Relaxed structures from a DFT study of an O vacancy holding one H in amorphous In-Al oxide (In:Al = 2:1)

They can include metastable forms and reference structures, such as a clean host or a free molecule. Learned potentials proposed many of the starting structures, and made any amorphous part.

A periodic cell (Al20HIn40O89, charge +1), relaxed in HSE06:
150
Lattice="12.4821 0 0 0 12.4821 0 0 0 12.4821" pbc="T T T"
O 5.015 6.776 0.184
In 0.655 4.158 0.426
O 3.207 8.507 0.446
O 0.545 9.09 0.501
O 8.193 11.548 0.517
In 10.359 11.58 0.545
In 4.632 11.659 0.512
In 1.558 10.895 0.571
O 5.156 3.945 0.724
O 7.485 5.638 0.682
O 5.663 9.72 0.666
O 12.007 2.42 0.85
O 10.347 7.486 0.873
O 12.409 12.096 0.881
O 7.492 2.191 1.004
Al 5.769 2.354 1.06
O 2.376 3.118 1.067
Al 11.353 8.966 1.132
O 9.862 0.988 1.271
In 8.731 4.106 1.327
In 8.277 7.413 1.346
O 12.36 5.42 1.8
O 3.131 11.275 1.855
In 3.585 7.188 2.032
In 7.962 0.431 2.159
Al 11.14 2.03 2.342
Al 11.077 6.5 2.304
O 10.778 10.372 2.292
O 4.984 1.897 2.545
In 3.802 3.653 2.523
O 5.983 11.844 2.544
O 9.454 5.728 2.559
O 11.976 8.049 2.625
O 8.04 8.985 2.609
O 2.755 5.44 2.695
O 9.68 3.001 2.791
O 5.455 7.513 2.908
In 6.12 9.623 2.959
O 0.85 10.556 3.288
O 11.61 0.668 3.405
Al 11.779 11.421 3.443
O 5.838 4.522 3.51
Al 0.779 8.801 3.506
O 12.183 3.181 3.552
In 0.864 4.909 3.619
O 2.481 8.334 3.57
Al 5.453 0.575 3.798
O 8.624 11.896 3.786
In 2.924 10.921 3.851
Al 5.784 6.211 4.042
In 9.322 9.973 3.971
O 6.96 1.661 4.105
O 11.459 6.029 4.172
O 3.743 0.302 4.29
In 10.075 4.376 4.312
O 3.027 3.036 4.463
Al 6.717 3.362 4.541
O 4.687 9.843 4.513
O 9.72 8.109 4.94
O 7.163 6.518 5.046
O 11.029 10.858 4.965
O 0.169 8.469 5.139
Al 2.85 1.47 5.217
In 11.965 1.889 5.188
O 4.422 6.307 5.167
O 7.352 9.398 5.181
O 8.218 3.988 5.253
Al 11.261 7.39 5.266
In 8.245 0.388 5.545
O 1.663 5.28 5.463
In 3.616 8.182 5.457
Al 8.105 7.874 5.588
O 6.055 12.332 5.627
O 1.248 0.868 5.664
In 3.659 4.499 5.804
O 2.267 10.369 5.828
O 5.708 3.509 6.035
O 11.012 3.648 6.044
O 10.271 1.062 6.102
Al 1.03 9.256 6.438
In 5.925 10.343 6.355
O 3.593 1.249 6.841
In 7.185 5.176 6.772
O 11.439 6.81 6.908
In 10.831 11.612 6.932
O 1.954 7.843 7.045
O 8.757 11.301 7.004
In 5.74 1.583 7.146
In 0.862 5.958 7.15
O 4.541 8.794 7.248
In 2.028 11.981 7.242
O 7.856 1.519 7.286
O 8.298 7.336 7.25
In 9.595 2.804 7.361
O 0.198 10.311 7.529
O 3.205 4.155 7.731
O 5.835 6.101 8.083
O 8.451 4.397 8.198
In 10.018 6.845 8.421
O 6.607 9.917 8.393
O 5.845 12.401 8.58
O 1.399 0.86 8.736
In 3.004 2.298 8.652
In 6.719 7.864 8.717
In 7.895 11.948 8.742
In 3.252 8.056 8.826
O 11.039 2.64 8.931
O 5.303 2.687 8.933
O 0.603 5.05 8.896
O 2.951 11.055 8.899
In 11.758 0.591 9.247
In 4.727 4.76 9.282
O 10.769 8.546 9.412
In 12.435 9.715 9.55
In 4.887 10.694 9.538
O 3.137 6.165 9.609
Al 11.714 4.116 9.651
O 10.46 5.343 9.78
O 8.33 7.097 9.905
O 1.522 8.463 9.94
O 3.626 0.926 10.164
O 7.881 1.011 10.294
In 5.776 1.155 10.346
In 8.372 4.919 10.254
Al 1.823 4.995 10.252
O 4.839 8.662 10.34
O 0.48 11.46 10.348
Al 2.174 12.213 10.287
O 3.055 3.681 10.38
O 8.481 10.624 10.405
O 6.299 4.886 10.756
H 9.159 11.192 10.78
O 0.376 3.738 10.912
In 9.421 8.628 10.963
O 5.942 11.396 11.237
O 10.938 0.709 11.269
O 1.442 1 11.53
O 3.018 11.229 11.617
In 9.118 1.679 11.787
O 9.179 3.723 11.799
O 1.572 5.79 11.836
In 1.608 7.766 11.848
In 3.07 2.213 11.864
Al 4.819 8.426 12.14
O 10.69 9.794 12.108
Al 7.19 10.395 12.123
O 7.764 8.701 12.163
Al 12.391 1.041 12.322
O 5.004 1.279 12.377
Al 5.916 5.326 12.419
